DFT results

Within binary-encounter-Bethe (BEB) theory on Hartree-Fock orbitals with an ωB97M-V threshold, gaseous SiFCl2Br (name: bromodichlorofluorosilane) (remark: not checked against measurements) is found to have an electron-impact ionization rate constant (Maxwellian EEDF, T_e = 2 eV) of 1.5e-16 m³/s, an electron-impact ionization rate constant (Maxwellian EEDF, T_e = 3 eV) of 1.6e-15 m³/s, an electron-impact ionization rate constant (Maxwellian EEDF, T_e = 5 eV) of 1.3e-14 m³/s and an electron-impact ionization rate constant (Maxwellian EEDF, T_e = 10 eV) of 7.8e-14 m³/s.
gaseous V(OMe)2 (name: dimethoxovanadium) was studied in binary-encounter-Bethe (BEB) theory on Hartree-Fock orbitals with an ωB97M-V threshold (remark: not checked against measurements; Hartree-Fock's electronic state may differ from DFT's), where its electron-impact ionization rate constant (Maxwellian EEDF, T_e = 2 eV) equals 3.4e-16 m³/s, its electron-impact ionization rate constant (Maxwellian EEDF, T_e = 3 eV) equals 2.4e-15 m³/s, its electron-impact ionization rate constant (Maxwellian EEDF, T_e = 5 eV) equals 1.5e-14 m³/s and its electron-impact ionization rate constant (Maxwellian EEDF, T_e = 10 eV) equals 7.8e-14 m³/s.